{"compound": "Ge diffusion along the coincidence interface of Cu(111) with N-terminated WC-type TaN(0001)", "system": "matched at 4:3 surface cells, rotated by 30°, TaN strained by -0.6% and -0.6%", "method": "RPBE", "remark": "the same calculation in r2SCAN missed its lab check; an idealized interface", "energy of the substitutional Ge above the most stable state of Ge there [eV]": 0.00, "energy of the pair of substitutional Ge and a vacancy on Cu sites above the most stable state of Ge there [eV]": 0.12}
{"compound": "Ge diffusion along the coincidence interface of Rh(111) with Al-terminated α-Al2O3(0001)", "system": "matched at 3:1 surface cells, rotated by 30°, Al2O3 strained by -2.2% and -2.2%", "method": "DFT-r2SCAN", "remark": "this method missed its lab check; an idealized interface; the cell's two interfaces act on each other across the thin layer", "energy of the substitutional Ge above the most stable state of Ge there [eV]": 0.00, "energy of the pair of substitutional Ge and a vacancy on Rh sites above the most stable state of Ge there [eV]": 0.88}